DFT results

| Crystal | Case | Functional | Remark | Mean energy of the lowest majority-spin Ta d level in the conduction band (above the valence band edge) [eV] | Bottom of the lowest majority-spin Ta d level in the conduction band (above the valence band edge) [eV] | Top of the lowest majority-spin Ta d level in the conduction band (above the valence band edge) [eV] | Filling of the lowest majority-spin Ta d level in the conduction band [%] | Share on Ta of the lowest majority-spin Ta d level in the conduction band [%] |
|---|---|---|---|---|---|---|---|---|
| α-Ga2O3 (R-3c) doped with Ta on 6.25% of the Ga sites (2.6×10²¹ cm⁻³) | periodic array of neutral dopants, at the undoped r2SCAN lattice, no spin-orbit coupling | HSE06 on r²SCAN geometries | not checked against measurements; dopant states pin the Fermi level, so the carrier count is an estimate | 5.25 | 5.19 | 5.33 | 96 | 77 |